Calculated properties

DD-PBE0 predicts that F_O in low-density a-InGaZnO4 (4.75 g/cm³) (at an O site originally bonded to Ga at 1.86 Å, Ga at 1.89 Å, In at 2.23 Å) (remark: a learned potential made the glass; not checked against measurements; one site in one model) has an incorporation energy of ½F2 into the O vacancy (initial charge 0, final charge +1, Fermi energy at the CBM, negative if exothermic) of -4.05 eV and an incorporation energy of ½F2 into the O vacancy (initial charge +2, final charge +1, Fermi energy at the CBM, negative if exothermic) of -5.66 eV.